First-principles data

Si at the Σ11 (113)[1-10] symmetric tilt grain boundary in fcc Rh, substituting for Rh 1.3 Å from the boundary plane, one solute atom per 0.84 nm² by r²SCAN (remark: this method missed its lab check) → ΔE_seg (bulk Rh substitutional reference, negative = exothermic segregation) -0.30 eV